Calculated properties

r2SCAN gives an O atom (neighbours Ga at 1.90 Å (which has 5 O), Zn at 1.98 Å (3 O), In at 2.19 Å (4 O), In at 2.42 Å (4 O); 2.84 Å from the defect) at an O vacancy (charge +1; the missing O was bonded to 2 In, 1 Ga and 1 Zn; nearest metals Zn at 2.2 Å, In at 2.2 Å, In at 2.4 Å, Ga at 2.8 Å and Zn at 3.2 Å) in InGaZnO4 in the amorphous phase (remark: not checked against measurements; a learned potential made the glass; it may ionize in a larger cell; this form is never the stable one in HSE06) an isotropic ¹⁷O hyperfine coupling of -107 MHz, a principal ¹⁷O hyperfine value (smallest in size) of -96.0 MHz, a principal ¹⁷O hyperfine value (middle in size) of -97.0 MHz and a principal ¹⁷O hyperfine value (largest in size) of -129 MHz.